According to PBEsol, a (110)-oriented surface of cobalt nickel boride (CoNi₃B₂) (space group Fmm2) (slab thickness = 3.6 Å) has an E_vac − E_F of 4.79 eV.
At the PBE level, a (111)-oriented slab of Fe (t ≈ 8 Å, outermost Fe atoms replaced with Ru) shows an E_vac − E_F of 5.03 eV.